HISS gives yttrium incorporated on the hafnium sublattice (Y$_\text{Hf}$) in monoclinic hafnia (total magnetic moment 1 μB for q = 0 and 0 μB for q = -1) (remark: the same atoms are lower as another defect; the host also self-traps holes; such values missed their lab check) a vertical photoionisation energy for hole release from charge state 0 of 2.48 eV.
HISS predicts that Ta on Si's site in 4H-SiC (P63mc) (on the quasi-cubic site of Si, net spin 1 μB at charge 0 and 2 μB at charge -1) (remark: such values missed their lab check) has a vertical optical transition energy for electron ionization at q = -1 of 0.57 eV and a vertical emission energy for radiative hole capture at charge state -1 of 3.11 eV.